| compound | symmetry | theory | ⟨ε2^inter⟩ (800–2500 nm) |
|---|---|---|---|
| RhAgZn2 | P4/mmm | r²SCAN | 15 |
| SrRh2Si2 | #139 | r²SCAN | 21 |
| BaMgZnAl2 | Imm2 | r²SCAN | 22 |
| Pd9Zn2Sb | P4/mmm | r²SCAN | 45 |
| TiPtCu | #63 | r²SCAN | 22 |
| Sc2Zr | R32 | r²SCAN | 32 |
| ZrNi3 | #166 | r²SCAN | 30 |
| Y2Pd9Ag | #123 | r²SCAN | 27 |
| Y2Ru3Ge5 | #72 | r²SCAN | 25 |
| Y2AgSi2 | #127 | r²SCAN | 23 |
| ScNb2Rh9 | P4/mmm | r²SCAN | 43 |
| La2ZrRh4Ge3 | #115 | r²SCAN | 31 |
| Cr3Ru | #123 | r²SCAN | 32 |
| HfNi2Pt | Cmcm | r²SCAN | 32 |
| BaRu2Si2 | #70 | r²SCAN | 23 |
| La2RuIr3Si4 | #115 | r²SCAN | 20 |
| MnPdAl2 | #123 | r²SCAN | 10 |
| LaYGeSe | R3m | r2SCAN+rVV10 | 14 |
| Pa2NiSi3 | Pmm2 | r²SCAN | 39 |
| Au2CuAl | #12 | r²SCAN | 18 |
| La7Bi2SbN2 | #139 | r2SCAN+rVV10 | 22 |
| ordered Hf0.5Ti0.5V2 | #216 | r²SCAN | 44 |
| CoIrSn4 | #123 | r²SCAN | 27 |
| SrRh2InGe | #129 | r²SCAN | 37 |